Within optB88-vdW on rev-vdW-DF2 geometries, an ordered monolayer of the phosphonic acid C6H7O3P (R-PO(OH)2 → RPO3H* + ½ H2, R = phenyl) on clean Cu(100) (3.94 molecules per nm², 2 per cell) (remark: this kind of calculation missed its lab check; such changes were mostly too negative; noisy by about 0.05 eV) is found to have a work-function modification Δϕ due to the coating of -1.74 eV.

An ordered monolayer of the alcohol C18H38O (R-OH → RO* + H*, R = octadecyl, H* on a surface anion) on bare m-HfO2(001) surface (3.79 molecules per nm², 1 per cell) was studied in rev-vdW-DF2 (remark: this kind of calculation missed its lab check; such changes were mostly too negative), where its surface-dipole contribution to the work function change on coating (vacuum-level step, no band bending) equals -1.36 eV.